Calculated properties

## Al-doped rutile TiO2 with 2 Al replacing Ti and 1 O vacancy per 16 formula units, lowest arrangement found, (101) film at +2% biaxial strain, space group P1, the ideal rutile cell's axes, single domain at 0 K and fixed strain
r²SCAN+rVV10 with PBEsol's Born charges and ε∞ results
remark: this method missed its lab check; the rutile cell can't hold a distortion that may lower it; for one orientation of the dopants; seems to include a switch that may be irreversible; the cell is polar, so this may be a frozen ferroelectric's response; undoped rutile TiO2 comes out much too soft
effective out-of-plane k value over ±1 MV/cm: 212
out-of-plane polarization change ΔP⊥ under a field of 1 MV/cm applied in the stiffer sense: 10.24 μC/cm2
energy-storage density W at 1 MV/cm normal to the film in the stiffer sense: 4.60 J/cm³

## Ruddlesden-Popper Sr4Ti3O10 with 2 Al for Ti and 1 O vacancy in 2 formula units, lowest arrangement found, stress-free, space group Amm2, the ideal Ruddlesden-Popper cell's axes a ≤ b, single domain at 0 K and fixed strain
PBEsol results
remark: the same calculation in r2SCAN+rVV10 missed its lab check
large-signal εr (E ∥ b, ±1 MV/cm): 52.2
induced polarisation along the b axis at 1 MV/cm: 4.53 μC/cm2
Wst (1 MV/cm, E ∥ b): 2.22 J/cm³

## rutile-phase TiO2 with 1 substitutional Hf on the Ti sublattice per 8-formula-unit supercell, (101) film clamped to the lattice of SnO2, space group P1, the ideal rutile cell's axes, single domain at 0 K and fixed strain
PBEsol results
remark: the same calculation in r2SCAN+rVV10 missed its lab check; for one orientation of the dopants; the cell is polar, so this may be a frozen ferroelectric's response; undoped rutile TiO2 comes out much too soft
effective out-of-plane k value over ±1 MV/cm: 125
out-of-plane polarization change ΔP⊥ under a field of 1 MV/cm applied in the stiffer sense: 10.67 μC/cm2
energy-storage density W at 1 MV/cm normal to the film in the stiffer sense: 5.26 J/cm³

## rock-salt MgO with 4 Be for Mg in 16 formula units, one quasi-random cell, (001) film at 0% biaxial strain, space group P1, pseudocubic axes a ≤ b, single domain at 0 K and fixed strain
PBEsol results
remark: not checked against measurements; r2SCAN+rVV10 misses the rise in permittivity seen in real (Be,Mg)O films
effective out-of-plane k value over ±1 MV/cm: 10.6
out-of-plane polarization change ΔP⊥ under an applied field of 1 MV/cm: 0.85 μC/cm2
ESD (1 MV/cm, field normal to film): 0.42 J/cm³

## Ruddlesden-Popper-type Ba4Sn3O10, stress-free, space group I4/mmm, the ideal Ruddlesden-Popper cell's axes a ≤ b, single domain at 0 K and fixed strain
LDA results
remark: not checked against measurements
large-signal εr (E ∥ b, ±1 MV/cm): 20.5
induced polarisation along the b axis at 1 MV/cm: 1.73 μC/cm2
Wst (1 MV/cm, E ∥ b): 0.86 J/cm³

## rutile TiO2 with 1 Y for Ti and 1 Ta for Ti in 8 formula units, lowest arrangement found, stress-free, space group Cm, the ideal rutile cell's axes a ≤ b, single domain at 0 K and fixed strain
LDA results
remark: the same calculation in r2SCAN+rVV10 missed its lab check; the cell is polar, so this may be a frozen ferroelectric's response; undoped rutile TiO2 comes out much too soft
large-signal εr (E ∥ b, ±1 MV/cm): 109
induced dipole moment per unit volume along b at 1 MV/cm (dielectrically stiffer sense): 9.45 μC/cm2
energy storage density at 1 MV/cm along b, in the stiffer direction: 4.50 J/cm³
induced polarization along b at 1 MV/cm for the field polarity with the larger response: 9.64 μC/cm2
ESD at 1 MV/cm along b (softer bias polarity): 4.67 J/cm³

## CaTiO3 in the perovskite structure with 3 Y and 3 Al substituting for Ca and Ti, respectively, per 8 f.u., one quasi-random cell, stress-free, space group P1, pseudocubic axes a ≤ b ≤ c, single domain at 0 K and fixed strain
r²SCAN+rVV10 with PBEsol's Born charges and ε∞ results
remark: this method missed its lab check; the perovskite cell's tilts and polarity may come from its cation order; the cell is polar, so this may be a frozen ferroelectric's response; r2SCAN+rVV10 overestimates undoped CaTiO3's permittivity
large-signal εr (E ∥ b, ±1 MV/cm): 62.5
induced dipole moment per unit volume along b at 1 MV/cm (dielectrically stiffer sense): 4.96 μC/cm2
energy storage density at 1 MV/cm along b, in the stiffer direction: 2.36 J/cm³
induced polarization along b at 1 MV/cm for the field polarity with the larger response: 5.93 μC/cm2
ESD at 1 MV/cm along b (softer bias polarity): 2.93 J/cm³

## SrTiO3 in the perovskite structure with 1 Mg and 2 La substituting for Ti and Sr, respectively, per 4 f.u., lowest arrangement found, stress-free, space group P1, pseudocubic axes a ≤ b ≤ c, single domain at 0 K and fixed strain
PBEsol results
remark: the same calculation in r2SCAN+rVV10 missed its lab check; the cell is polar, so this may be a frozen ferroelectric's response; omits the quantum motion that keeps real SrTiO3 non-polar
large-signal εr (E ∥ a, ±1 MV/cm): 107
P(1 MV/cm) − P(0) along a in the stiffer sense: 8.70 μC/cm2
capacitive energy density at an a-axis electric field of 1 MV/cm with the stiffer polarity: 3.69 J/cm³
field-induced polarization along a at 1 MV/cm (softer sense): 10.00 μC/cm2
a-axis stored energy density U at 1 MV/cm for the softer polarity: 4.26 J/cm³